## 2H-AlN, B–O complex (B_Al–O_N), charge 0, spin 1/2, about Cs symmetry, nucleus: Al with 4 N at 1.87 to 1.92 Å, 3.09 Å from the atom with the most spin, mean of 2 alike
DD-PBE0 on HSE06 geometries results
remark: the sign means little, as η is near 1
quadrupole coupling eQVzz/h of ²⁷Al: -2.40 MHz

## sapphire (Al₂O₃), Y–O complex (Y_Al–Oᵢ), charge +1, spin 1/2, about C1 symmetry, nucleus: Al with 6 O at 1.79 to 2.09 Å, 2.71 Å from the atom with the most spin
r2SCAN on HSE06 geometries results
quadrupole coupling eQVzz/h of ²⁷Al: 4.05 MHz
net spin on the atom (in its Voronoi cell): 0.001 electrons